First-principles data

According to ωB97M-V//ωB97X-D3(BJ), the gas-phase dissociation WCl5(NMe3)⁻ → WCl4(NMe3) + Cl⁻ (remark: not checked against measurements) has an energy of dissociation at 0 K of 2.20 eV.

At the PBE0-D3(BJ)//ωB97X-D3(BJ) level, the CuCl···HBr precursor complex on the gas-phase oxidative-addition pathway to CuHBrCl (singlet spin state) (remark: not checked against measurements) shows a H − H(separated reactants) at 298 K of -87.0 kJ mol⁻¹.